PBEsol gives an antimony dopant on a titanium site (Sb_{Ti}) in zirconium titanate in C2/m, No. 12 (1 out of 6) (remark: doubtful) a total spin moment per cell of 0.499 Bohr magnetons and a largest single-site spin moment (m_max) of 0.090 Bohr magnetons.
r2SCAN predicts that N substituting for O (site 1 of 4) in AlTaO4 in C2/m (1 in 24) has a total spin moment per cell of 1 Bohr magnetons and a largest single-site spin moment (m_max) of 0.595 Bohr magnetons.
PBEsol predicts that a neutral chromium monovacancy (V_{Cr}) (site 1 of 4) in Cr₄S₃Se₃ in R3, No. 146 (30 atoms/cell) (remark: doubtful: the moment doesn't fit the electron count, so bands are partly filled on this k-mesh) has a total spin moment per cell of 1.701 Bohr magnetons and a largest single-site spin moment (m_max) of 2.593 Bohr magnetons.
PBEsol predicts that a neutral Sc vacancy (site 1 of 2) in Y2Sc2InN5 in R3m (30-atom cell) (remark: doubtful: the moment doesn't fit the electron count, so bands are partly filled on this k-mesh) has a total spin moment per cell of 1.997 Bohr magnetons and a largest single-site spin moment (m_max) of 0.180 Bohr magnetons.
PBEsol gives a neutral nitrogen monovacancy (V_{N}) (next to 4 Si) in GeSi₅N₈ in R-3m, No. 166 (28 atoms/cell) (remark: doubtful: the moment doesn't fit the electron count, so bands are partly filled on this k-mesh) a total spin moment per cell of 0.618 Bohr magnetons and a largest single-site spin moment (m_max) of 0.107 Bohr magnetons.
PBE+rVV10L gives a neutral H interstitial in 1T-HfS2 in P-3m1 (27-atom cell) (remark: doubtful) a total spin moment per cell of 0.350 Bohr magnetons and a largest single-site spin moment (m_max) of 0.027 Bohr magnetons.
PBE gives a neutral Se vacancy (site 3 of 5) in Hf3SSe5 in P3m1 (63-atom cell) (remark: doubtful: the moment doesn't fit the electron count, so bands are partly filled on this k-mesh) a total spin moment per cell of 0.630 Bohr magnetons and a largest single-site spin moment (m_max) of 0.107 Bohr magnetons.
WC predicts that Si substituting for N in BN in Cmc21 (under +1% of biaxial strain in the (11-20) plane, 1 in 16) has a total spin moment per cell of 1 Bohr magnetons and a largest single-site spin moment (m_max) of 0.106 Bohr magnetons.
LDA predicts that a neutral selenium-on-lead antisite defect (Se_{Pb}) (next to 2 S and 4 Se) in Pb₂SSe in P4/mmm, No. 123 (32 atoms/cell) (remark: doubtful: the moment doesn't fit the electron count, so bands are partly filled on this k-mesh) has a total spin moment per cell of 0.661 Bohr magnetons and a largest single-site spin moment (m_max) of 0.171 Bohr magnetons.
r2SCAN gives a phosphorus dopant on an oxygen site (P_{O}) (site 2 of 3) in thortveitite-type magnesium pyroarsenate (14.3% P-doped) a total spin moment per cell of 1.005 Bohr magnetons and a largest single-site spin moment (m_max) of 0.349 Bohr magnetons.
PBE predicts that a vanadium dopant on a hafnium site (site 1 of 2) in Hf₃ZrO₈ in Pmm2, No. 25 (1 out of 6) (remark: doubtful) has a total spin moment per cell of 1 Bohr magnetons.
PBEsol gives a nitrogen dopant on an oxygen site (N_{O}) (4-fold site) in HgZnO₂ in P3m1, No. 156 (1 out of 18) a total spin moment per cell of 0.991 Bohr magnetons and a largest single-site spin moment (m_max) of 0.158 Bohr magnetons.
PBE gives a neutral palladium-on-zirconium antisite defect (Pd_{Zr}) (10-fold site) in Zr₂PdNiSn₂ in R3m, No. 160 (24 atoms/cell) (remark: doubtful) a total spin moment per cell of 0.439 Bohr magnetons and a largest single-site spin moment (m_max) of 0.047 Bohr magnetons.
PBE predicts that a neutral B vacancy (site 3 of 7) in AlB7N8 in Cm (48-atom cell) (remark: doubtful: the moment doesn't fit the electron count, so bands are partly filled on this k-mesh) has a total spin moment per cell of 1.851 Bohr magnetons and a largest single-site spin moment (m_max) of 0.438 Bohr magnetons.
mBJ gives a neutral In vacancy in Sc2InN3 in I4/mmm (30-atom cell) a total spin moment per cell of 3 Bohr magnetons and a largest single-site spin moment (m_max) of 0.405 Bohr magnetons.
PBE+U gives a phosphorus dopant on an oxygen site (P_{O}) in titanium dioxide in P3₁21, No. 152 (1 out of 18) a total spin moment per cell of 1 Bohr magnetons and a largest single-site spin moment (m_max) of 0.812 Bohr magnetons.
PBEsol gives a tin dopant on an indium site (Sn_{In}) in chalcopyrite lithium indium telluride (1 out of 8) (remark: doubtful) a total spin moment per cell of 0.090 Bohr magnetons and a largest single-site spin moment (m_max) of 0.014 Bohr magnetons.
PBE+D3(BJ) gives a neutral bismuth monovacancy (V_{Bi}) (site 1 of 3) in BiSbTe₂ in P3m1, No. 156 (36 atoms/cell) (remark: doubtful: the moment doesn't fit the electron count, so bands are partly filled on this k-mesh) a total spin moment per cell of 0.637 Bohr magnetons and a largest single-site spin moment (m_max) of 0.028 Bohr magnetons.
HSE06 gives a tungsten dopant on a niobium site (W_{Nb}) in Ba₃SrNb₂O₉ in P-3m1, No. 164 (1 out of 4) (remark: doubtful) a total spin moment per cell of 1 Bohr magnetons and a largest single-site spin moment (m_max) of 0.710 Bohr magnetons.
r2SCAN gives a neutral aluminum monovacancy (V_{Al}) (site 2 of 3) in GaAl₃N₄ in P3m1, No. 156 (32 atoms/cell) a total spin moment per cell of 3 Bohr magnetons and a largest single-site spin moment (m_max) of 0.527 Bohr magnetons.
PBE predicts that a neutral magnesium monovacancy (V_{Mg}) in MgZn₂S₂Se in P3m1, No. 156 (24 atoms/cell) (remark: doubtful: the moment doesn't fit the electron count, so bands are partly filled on this k-mesh) has a total spin moment per cell of 1.288 Bohr magnetons and a largest single-site spin moment (m_max) of 0.144 Bohr magnetons.
r2SCAN+rVV10 predicts that a neutral nitrogen monovacancy (V_{N}) (site 2 of 2) in β-tin nitride (28 atoms/cell) (remark: doubtful) has a total spin moment per cell of 0.490 Bohr magnetons and a largest single-site spin moment (m_max) of 0.105 Bohr magnetons.
LDA predicts that a sulfur dopant on a nitrogen site (S_{N}) (site 1 of 2) in beta-germanium nitride in P6₃/m, No. 176 (1 out of 16) (remark: doubtful) has a total spin moment per cell of 0.000 Bohr magnetons and a largest single-site spin moment (m_max) of 0.000 Bohr magnetons.
PBEsol+D3(BJ) gives a bismuth dopant on a germanium site (Bi_{Ge}) in GeSiC₂ in P-6m2, No. 187 (1 out of 9) a total spin moment per cell of 0.968 Bohr magnetons and a largest single-site spin moment (m_max) of 0.082 Bohr magnetons.